Simulation summary

| Crystal | Case | Method | Remark | Thermodynamic charge transition level ε(+3/+2) referenced to the In<sub>0.5</sub>Ga<sub>0.5</sub>As valence band maximum [eV] | Depth of the (+3/+2) level below the In<sub>0.5</sub>Ga<sub>0.5</sub>As conduction band minimum [eV] | ε(+3/+2) − E<sub>VBM</sub>, a-Al<sub>2</sub>O<sub>3</sub> [eV] | Depth of the (+3/+2) defect level below the conduction band edge of amorphous Al<sub>2</sub>O<sub>3</sub> [eV] | Thermodynamic charge transition level ε(+3/+1) referenced to the In<sub>0.5</sub>Ga<sub>0.5</sub>As valence band maximum [eV] | Depth of the (+3/+1) level below the In<sub>0.5</sub>Ga<sub>0.5</sub>As conduction band minimum [eV] |
|---|---|---|---|---|---|---|---|---|---|
| Ga-site vacancy close to the Al<sub>2</sub>O<sub>3</sub>/In<sub>0.5</sub>Ga<sub>0.5</sub>As(001) interface (As-terminated substrate) | 2.4 Å into the In0.5Ga0.5As from interface 2, the lower As-terminated (001) face of In0.5Ga0.5As against Al2O3, at a site bonded to 4 As | HSE06 | one site in one model; one charge is only metastable; the defect moves or rebonds away from this site; not converged with the cell's size; this method missed its lab check | 0.60 | -0.08 | 4.18 | 1.26 | -0.07 | 0.59 |